{"compound": "oxygen vacancy (V_O) close to the interface of arsenic-terminated In₀.₅Ga₀.₅As(001) with Al₂O₃", "system": "1.8 Å into the amorphous Al2O3 from interface 1, the upper As-terminated (001) face of In0.5Ga0.5As against Al2O3, total charge 0, reaction: the O vacancy + H2 → 2 H on its cations", "method": "HSE06", "remark": "one path at one site in one model; an end point may not be fully relaxed; the path dips below its start; not checked against measurements", "barrier for the forward reaction [eV]": 0.14, "reaction energy (negative = exothermic) [eV]": -1.64}